Within r²SCAN + Boltzmann transport with a constant mean free path, ScRhGe [Pnma, orthorhombic] (r2SCAN structure, axes b < a < c) (remark: not checked against measurements) is found to have a transverse orbital magnetoresistance Δρ/ρ (averaged over three axes, with field times mean free path at 100 T nm) of 0.73 %, a transverse orbital magnetoresistance Δρ/ρ (averaged over three axes, with field times mean free path at 1000 T nm) of 26 %, a longitudinal orbital magnetoresistance Δρ/ρ (averaged over three axes, with field times mean free path at 100 T nm) of 0.35 % and a longitudinal orbital magnetoresistance Δρ/ρ (averaged over three axes, with field times mean free path at 1000 T nm) of 10 %. Within PBEsol + Boltzmann transport with a constant mean free path, Y11Ni4In9 [Cmmm, orthorhombic] (r2SCAN structure, axes c < a < b) (remark: not checked against measurements) is found to have a transverse orbital magnetoresistance Δρ/ρ (averaged over three axes, with field times mean free path at 100 T nm) of 4.8 %, a transverse orbital magnetoresistance Δρ/ρ (averaged over three axes, with field times mean free path at 1000 T nm) of 100 %, a longitudinal orbital magnetoresistance Δρ/ρ (averaged over three axes, with field times mean free path at 100 T nm) of 2.1 % and a longitudinal orbital magnetoresistance Δρ/ρ (averaged over three axes, with field times mean free path at 1000 T nm) of 25 %. TiSnSb [Fddd, orthorhombic] (r2SCAN structure, axes a < b < c) was studied in r²SCAN + Boltzmann transport with a constant mean free path (remark: not checked against measurements), where its transverse orbital magnetoresistance Δρ/ρ (averaged over three axes, with field times mean free path at 100 T nm) equals 2.1 %, its transverse orbital magnetoresistance Δρ/ρ (averaged over three axes, with field times mean free path at 1000 T nm) equals 50 %, its longitudinal orbital magnetoresistance Δρ/ρ (averaged over three axes, with field times mean free path at 100 T nm) equals 0.93 % and its longitudinal orbital magnetoresistance Δρ/ρ (averaged over three axes, with field times mean free path at 1000 T nm) equals 18 %. Within r²SCAN + spin-orbit coupling + Boltzmann transport with a constant mean free path, Pt5ZnP [P4/mmm, tetragonal] (r2SCAN structure) (remark: not checked against measurements) is found to have a transverse orbital magnetoresistance Δρ/ρ (averaged over three axes, with field times mean free path at 100 T nm) of 1.0 %, a transverse orbital magnetoresistance Δρ/ρ (averaged over three axes, with field times mean free path at 1000 T nm) of 29 %, a longitudinal orbital magnetoresistance Δρ/ρ (averaged over three axes, with field times mean free path at 100 T nm) of 0.27 % and a longitudinal orbital magnetoresistance Δρ/ρ (averaged over three axes, with field times mean free path at 1000 T nm) of 10 %. Within PBEsol + Boltzmann transport with a constant mean free path, LuNiP [P6_3/mmc, hexagonal] (r2SCAN structure) (remark: not checked against measurements) is found to have a transverse orbital magnetoresistance Δρ/ρ (averaged over three axes, with field times mean free path at 100 T nm) of 0.46 %, a transverse orbital magnetoresistance Δρ/ρ (averaged over three axes, with field times mean free path at 1000 T nm) of 13 %, a longitudinal orbital magnetoresistance Δρ/ρ (averaged over three axes, with field times mean free path at 100 T nm) of 0.13 % and a longitudinal orbital magnetoresistance Δρ/ρ (averaged over three axes, with field times mean free path at 1000 T nm) of 3.9 %. Within PBEsol + Boltzmann transport with a constant mean free path, michenerite (BiPdTe) (r2SCAN structure) (remark: not checked against measurements; without dispersion, so weakly bound layers or chains may lie too far apart) is found to have a transverse orbital magnetoresistance Δρ/ρ (averaged over three axes, with field times mean free path at 100 T nm) of 1.9 %, a transverse orbital magnetoresistance Δρ/ρ (averaged over three axes, with field times mean free path at 1000 T nm) of 61 %, a longitudinal orbital magnetoresistance Δρ/ρ (averaged over three axes, with field times mean free path at 100 T nm) of 1.0 % and a longitudinal orbital magnetoresistance Δρ/ρ (averaged over three axes, with field times mean free path at 1000 T nm) of 33 %. Within r²SCAN + spin-orbit coupling + Boltzmann transport with a constant mean free path, CaPd2Ge2 [I4/mmm] (r2SCAN structure) (remark: not checked against measurements) is found to have a transverse orbital magnetoresistance Δρ/ρ (averaged over three axes, with field times mean free path at 100 T nm) of 1.1 %, a transverse orbital magnetoresistance Δρ/ρ (averaged over three axes, with field times mean free path at 1000 T nm) of 34 %, a longitudinal orbital magnetoresistance Δρ/ρ (averaged over three axes, with field times mean free path at 100 T nm) of 0.58 % and a longitudinal orbital magnetoresistance Δρ/ρ (averaged over three axes, with field times mean free path at 1000 T nm) of 17 %. Within r²SCAN + Boltzmann transport with a constant mean free path, CaPtSi [Pnma] (r2SCAN structure, axes b < a < c) (remark: not checked against measurements) is found to have a transverse orbital magnetoresistance Δρ/ρ (averaged over three axes, with field times mean free path at 100 T nm) of 1.7 %, a transverse orbital magnetoresistance Δρ/ρ (averaged over three axes, with field times mean free path at 1000 T nm) of 38 %, a longitudinal orbital magnetoresistance Δρ/ρ (averaged over three axes, with field times mean free path at 100 T nm) of 0.78 % and a longitudinal orbital magnetoresistance Δρ/ρ (averaged over three axes, with field times mean free path at 1000 T nm) of 18 %. Within PBEsol + Boltzmann transport with a constant mean free path, LaPd2Al3 [P6/mmm, hexagonal] (r2SCAN structure) (remark: not checked against measurements) is found to have a transverse orbital magnetoresistance Δρ/ρ (averaged over three axes, with field times mean free path at 100 T nm) of 3.5 %, a transverse orbital magnetoresistance Δρ/ρ (averaged over three axes, with field times mean free path at 1000 T nm) of 66 %, a longitudinal orbital magnetoresistance Δρ/ρ (averaged over three axes, with field times mean free path at 100 T nm) of 1.4 % and a longitudinal orbital magnetoresistance Δρ/ρ (averaged over three axes, with field times mean free path at 1000 T nm) of 20 %. Within r²SCAN + spin-orbit coupling + Boltzmann transport with a constant mean free path, ZrCuGe [Pnma, orthorhombic] (r2SCAN structure, axes b < a < c) (remark: not checked against measurements) is found to have a transverse orbital magnetoresistance Δρ/ρ (averaged over three axes, with field times mean free path at 100 T nm) of 2.4 %, a transverse orbital magnetoresistance Δρ/ρ (averaged over three axes, with field times mean free path at 1000 T nm) of 53 %, a longitudinal orbital magnetoresistance Δρ/ρ (averaged over three axes, with field times mean free path at 100 T nm) of 0.97 % and a longitudinal orbital magnetoresistance Δρ/ρ (averaged over three axes, with field times mean free path at 1000 T nm) of 21 %. LaIrAs [I4_1md, tetragonal] (r2SCAN structure) was studied in r²SCAN + Boltzmann transport with a constant mean free path (remark: not checked against measurements), where its transverse orbital magnetoresistance Δρ/ρ (averaged over three axes, with field times mean free path at 100 T nm) equals 1.7 %, its transverse orbital magnetoresistance Δρ/ρ (averaged over three axes, with field times mean free path at 1000 T nm) equals 46 %, its longitudinal orbital magnetoresistance Δρ/ρ (averaged over three axes, with field times mean free path at 100 T nm) equals 0.48 % and its longitudinal orbital magnetoresistance Δρ/ρ (averaged over three axes, with field times mean free path at 1000 T nm) equals 9.7 %. Within HSE06 + Boltzmann transport with a constant mean free path, Ba3Ir4Ge16 [I4/mmm] (r2SCAN structure) (remark: not checked against measurements) is found to have a transverse orbital magnetoresistance Δρ/ρ (averaged over three axes, with field times mean free path at 100 T nm) of 8.4 %, a transverse orbital magnetoresistance Δρ/ρ (averaged over three axes, with field times mean free path at 1000 T nm) of 170 %, a longitudinal orbital magnetoresistance Δρ/ρ (averaged over three axes, with field times mean free path at 100 T nm) of 3.7 % and a longitudinal orbital magnetoresistance Δρ/ρ (averaged over three axes, with field times mean free path at 1000 T nm) of 38 %. Ba3Sn5 [Cmcm, orthorhombic] (r2SCAN structure, axes b < a < c) was studied in HSE06 + Boltzmann transport with a constant mean free path (remark: not checked against measurements), where its transverse orbital magnetoresistance Δρ/ρ (averaged over three axes, with field times mean free path at 100 T nm) equals 2.8 %, its transverse orbital magnetoresistance Δρ/ρ (averaged over three axes, with field times mean free path at 1000 T nm) equals 76 %, its longitudinal orbital magnetoresistance Δρ/ρ (averaged over three axes, with field times mean free path at 100 T nm) equals 1.5 % and its longitudinal orbital magnetoresistance Δρ/ρ (averaged over three axes, with field times mean free path at 1000 T nm) equals 27 %. MgAuGa [P-62m, hexagonal] (r2SCAN structure) was studied in r²SCAN + spin-orbit coupling + Boltzmann transport with a constant mean free path (remark: not checked against measurements), where its transverse orbital magnetoresistance Δρ/ρ (averaged over three axes, with field times mean free path at 100 T nm) equals 2.1 %, its transverse orbital magnetoresistance Δρ/ρ (averaged over three axes, with field times mean free path at 1000 T nm) equals 46 %, its longitudinal orbital magnetoresistance Δρ/ρ (averaged over three axes, with field times mean free path at 100 T nm) equals 0.95 % and its longitudinal orbital magnetoresistance Δρ/ρ (averaged over three axes, with field times mean free path at 1000 T nm) equals 15 %. CsCl-type LaZn [Pm-3m] (r2SCAN structure) was studied in r²SCAN + Boltzmann transport with a constant mean free path (remark: not checked against measurements; the lattice has imaginary phonons at 295 K in one or more functionals), where its transverse orbital magnetoresistance Δρ/ρ (averaged over three axes, with field times mean free path at 100 T nm) equals 0.65 %, its transverse orbital magnetoresistance Δρ/ρ (averaged over three axes, with field times mean free path at 1000 T nm) equals 16 %, its longitudinal orbital magnetoresistance Δρ/ρ (averaged over three axes, with field times mean free path at 100 T nm) equals 0.24 % and its longitudinal orbital magnetoresistance Δρ/ρ (averaged over three axes, with field times mean free path at 1000 T nm) equals 3.3 %. LaIr3 [R-3m, rhombohedral] (r2SCAN structure) was studied in PBEsol + Boltzmann transport with a constant mean free path (remark: not checked against measurements), where its transverse orbital magnetoresistance Δρ/ρ (averaged over three axes, with field times mean free path at 100 T nm) equals 4.0 %, its transverse orbital magnetoresistance Δρ/ρ (averaged over three axes, with field times mean free path at 1000 T nm) equals 84 %, its longitudinal orbital magnetoresistance Δρ/ρ (averaged over three axes, with field times mean free path at 100 T nm) equals 2.0 % and its longitudinal orbital magnetoresistance Δρ/ρ (averaged over three axes, with field times mean free path at 1000 T nm) equals 32 %. Within r²SCAN + Boltzmann transport with a constant mean free path, Sr2Pt2In [C2/c, monoclinic] (r2SCAN structure, axes b < c < a) (remark: not checked against measurements) is found to have a transverse orbital magnetoresistance Δρ/ρ (averaged over three axes, with field times mean free path at 100 T nm) of 3.1 %, a transverse orbital magnetoresistance Δρ/ρ (averaged over three axes, with field times mean free path at 1000 T nm) of 66 %, a longitudinal orbital magnetoresistance Δρ/ρ (averaged over three axes, with field times mean free path at 100 T nm) of 1.5 % and a longitudinal orbital magnetoresistance Δρ/ρ (averaged over three axes, with field times mean free path at 1000 T nm) of 31 %. Within HSE06 + Boltzmann transport with a constant mean free path, RhZn13 [C2/m] (r2SCAN structure, axes c < b < a) (remark: not checked against measurements) is found to have a transverse orbital magnetoresistance Δρ/ρ (averaged over three axes, with field times mean free path at 100 T nm) of 2.9 %, a transverse orbital magnetoresistance Δρ/ρ (averaged over three axes, with field times mean free path at 1000 T nm) of 53 %, a longitudinal orbital magnetoresistance Δρ/ρ (averaged over three axes, with field times mean free path at 100 T nm) of 1.3 % and a longitudinal orbital magnetoresistance Δρ/ρ (averaged over three axes, with field times mean free path at 1000 T nm) of 23 %. SrCd2Ge2 [I4/mmm, tetragonal] (r2SCAN structure) was studied in LAK + Boltzmann transport with a constant mean free path (remark: not checked against measurements), where its transverse orbital magnetoresistance Δρ/ρ (averaged over three axes, with field times mean free path at 100 T nm) equals 2.9 %, its transverse orbital magnetoresistance Δρ/ρ (averaged over three axes, with field times mean free path at 1000 T nm) equals 70 %, its longitudinal orbital magnetoresistance Δρ/ρ (averaged over three axes, with field times mean free path at 100 T nm) equals 1.5 % and its longitudinal orbital magnetoresistance Δρ/ρ (averaged over three axes, with field times mean free path at 1000 T nm) equals 16 %. Within r²SCAN + spin-orbit coupling + Boltzmann transport with a constant mean free path, TiPt8 [I4/mmm] (r2SCAN structure) (remark: not checked against measurements) is found to have a transverse orbital magnetoresistance Δρ/ρ (averaged over three axes, with field times mean free path at 100 T nm) of 1.8 %, a transverse orbital magnetoresistance Δρ/ρ (averaged over three axes, with field times mean free path at 1000 T nm) of 52 %, a longitudinal orbital magnetoresistance Δρ/ρ (averaged over three axes, with field times mean free path at 100 T nm) of 0.72 % and a longitudinal orbital magnetoresistance Δρ/ρ (averaged over three axes, with field times mean free path at 1000 T nm) of 12 %. Within r²SCAN + Boltzmann transport with a constant mean free path, LaZn4 [Cmcm, orthorhombic] (r2SCAN structure, axes c < a < b) (remark: not checked against measurements) is found to have a transverse orbital magnetoresistance Δρ/ρ (averaged over three axes, with field times mean free path at 100 T nm) of 3.0 %, a transverse orbital magnetoresistance Δρ/ρ (averaged over three axes, with field times mean free path at 1000 T nm) of 55 %, a longitudinal orbital magnetoresistance Δρ/ρ (averaged over three axes, with field times mean free path at 100 T nm) of 1.3 % and a longitudinal orbital magnetoresistance Δρ/ρ (averaged over three axes, with field times mean free path at 1000 T nm) of 18 %. Within HSE06 + Boltzmann transport with a constant mean free path, LiAu3 [Pm-3m] (r2SCAN structure) (remark: not checked against measurements) is found to have a transverse orbital magnetoresistance Δρ/ρ (averaged over three axes, with field times mean free path at 100 T nm) of 2.8 %, a transverse orbital magnetoresistance Δρ/ρ (averaged over three axes, with field times mean free path at 1000 T nm) of 54 %, a longitudinal orbital magnetoresistance Δρ/ρ (averaged over three axes, with field times mean free path at 100 T nm) of 0.57 % and a longitudinal orbital magnetoresistance Δρ/ρ (averaged over three axes, with field times mean free path at 1000 T nm) of 13 %. Within r²SCAN + Boltzmann transport with a constant mean free path, TaNiTe2 [Pmna, orthorhombic] (r2SCAN structure, axes c < b < a) (remark: not checked against measurements; without dispersion, so weakly bound layers or chains may lie too far apart) is found to have a transverse orbital magnetoresistance Δρ/ρ (averaged over three axes, with field times mean free path at 100 T nm) of 2.7 %, a transverse orbital magnetoresistance Δρ/ρ (averaged over three axes, with field times mean free path at 1000 T nm) of 63 %, a longitudinal orbital magnetoresistance Δρ/ρ (averaged over three axes, with field times mean free path at 100 T nm) of 0.62 % and a longitudinal orbital magnetoresistance Δρ/ρ (averaged over three axes, with field times mean free path at 1000 T nm) of 10 %. Within r²SCAN + Boltzmann transport with a constant mean free path, RhHg2 [P4/mmm, tetragonal] (r2SCAN structure) (remark: not checked against measurements) is found to have a transverse orbital magnetoresistance Δρ/ρ (averaged over three axes, with field times mean free path at 100 T nm) of 0.91 %, a transverse orbital magnetoresistance Δρ/ρ (averaged over three axes, with field times mean free path at 1000 T nm) of 23 %, a longitudinal orbital magnetoresistance Δρ/ρ (averaged over three axes, with field times mean free path at 100 T nm) of 0.24 % and a longitudinal orbital magnetoresistance Δρ/ρ (averaged over three axes, with field times mean free path at 1000 T nm) of 7.5 %. Within HSE06 + Boltzmann transport with a constant mean free path, CsCl-type ScRu (r2SCAN structure) (remark: not checked against measurements) is found to have a transverse orbital magnetoresistance Δρ/ρ (averaged over three axes, with field times mean free path at 100 T nm) of 0.88 %, a transverse orbital magnetoresistance Δρ/ρ (averaged over three axes, with field times mean free path at 1000 T nm) of 19 %, a longitudinal orbital magnetoresistance Δρ/ρ (averaged over three axes, with field times mean free path at 100 T nm) of 0.14 % and a longitudinal orbital magnetoresistance Δρ/ρ (averaged over three axes, with field times mean free path at 1000 T nm) of 5.0 %. YPd2Al [P63/mmc] (r2SCAN structure) was studied in r²SCAN + spin-orbit coupling + Boltzmann transport with a constant mean free path (remark: not checked against measurements), where its transverse orbital magnetoresistance Δρ/ρ (averaged over three axes, with field times mean free path at 100 T nm) equals 3.1 %, its transverse orbital magnetoresistance Δρ/ρ (averaged over three axes, with field times mean free path at 1000 T nm) equals 63 %, its longitudinal orbital magnetoresistance Δρ/ρ (averaged over three axes, with field times mean free path at 100 T nm) equals 1.0 % and its longitudinal orbital magnetoresistance Δρ/ρ (averaged over three axes, with field times mean free path at 1000 T nm) equals 14 %. ScOsGe [P-62m, hexagonal] (r2SCAN structure) was studied in r²SCAN + Boltzmann transport with a constant mean free path (remark: not checked against measurements), where its transverse orbital magnetoresistance Δρ/ρ (averaged over three axes, with field times mean free path at 100 T nm) equals 0.96 %, its transverse orbital magnetoresistance Δρ/ρ (averaged over three axes, with field times mean free path at 1000 T nm) equals 44 %, its longitudinal orbital magnetoresistance Δρ/ρ (averaged over three axes, with field times mean free path at 100 T nm) equals 0.60 % and its longitudinal orbital magnetoresistance Δρ/ρ (averaged over three axes, with field times mean free path at 1000 T nm) equals 23 %. Within r²SCAN + Boltzmann transport with a constant mean free path, Ta2Si [I4/mcm, tetragonal] (r2SCAN structure) (remark: not checked against measurements) is found to have a transverse orbital magnetoresistance Δρ/ρ (averaged over three axes, with field times mean free path at 100 T nm) of 2.5 %, a transverse orbital magnetoresistance Δρ/ρ (averaged over three axes, with field times mean free path at 1000 T nm) of 62 %, a longitudinal orbital magnetoresistance Δρ/ρ (averaged over three axes, with field times mean free path at 100 T nm) of 1.4 % and a longitudinal orbital magnetoresistance Δρ/ρ (averaged over three axes, with field times mean free path at 1000 T nm) of 25 %. Ca2Pt2Cd [Immm, orthorhombic] (r2SCAN structure, axes a < b < c) was studied in LAK + Boltzmann transport with a constant mean free path (remark: not checked against measurements), where its transverse orbital magnetoresistance Δρ/ρ (averaged over three axes, with field times mean free path at 100 T nm) equals 0.75 %, its transverse orbital magnetoresistance Δρ/ρ (averaged over three axes, with field times mean free path at 1000 T nm) equals 26 %, its longitudinal orbital magnetoresistance Δρ/ρ (averaged over three axes, with field times mean free path at 100 T nm) equals 0.28 % and its longitudinal orbital magnetoresistance Δρ/ρ (averaged over three axes, with field times mean free path at 1000 T nm) equals 7.6 %. Within r²SCAN + Boltzmann transport with a constant mean free path, CaIrIn4 [Pmma, orthorhombic] (r2SCAN structure, axes b < c < a) (remark: not checked against measurements) is found to have a transverse orbital magnetoresistance Δρ/ρ (averaged over three axes, with field times mean free path at 100 T nm) of 1.3 %, a transverse orbital magnetoresistance Δρ/ρ (averaged over three axes, with field times mean free path at 1000 T nm) of 42 %, a longitudinal orbital magnetoresistance Δρ/ρ (averaged over three axes, with field times mean free path at 100 T nm) of 0.44 % and a longitudinal orbital magnetoresistance Δρ/ρ (averaged over three axes, with field times mean free path at 1000 T nm) of 8.4 %. Within HSE06 + Boltzmann transport with a constant mean free path, CaNiH3 [Pm-3m, cubic] (r2SCAN structure) (remark: not checked against measurements) is found to have a transverse orbital magnetoresistance Δρ/ρ (averaged over three axes, with field times mean free path at 100 T nm) of 0.34 %, a transverse orbital magnetoresistance Δρ/ρ (averaged over three axes, with field times mean free path at 1000 T nm) of 13 %, a longitudinal orbital magnetoresistance Δρ/ρ (averaged over three axes, with field times mean free path at 100 T nm) of 0.067 % and a longitudinal orbital magnetoresistance Δρ/ρ (averaged over three axes, with field times mean free path at 1000 T nm) of 1.1 %. LaRh3 [R-3m, rhombohedral] (r2SCAN structure) was studied in LAK + Boltzmann transport with a constant mean free path (remark: not checked against measurements), where its transverse orbital magnetoresistance Δρ/ρ (averaged over three axes, with field times mean free path at 100 T nm) equals 3.0 %, its transverse orbital magnetoresistance Δρ/ρ (averaged over three axes, with field times mean free path at 1000 T nm) equals 63 %, its longitudinal orbital magnetoresistance Δρ/ρ (averaged over three axes, with field times mean free path at 100 T nm) equals 1.3 % and its longitudinal orbital magnetoresistance Δρ/ρ (averaged over three axes, with field times mean free path at 1000 T nm) equals 21 %.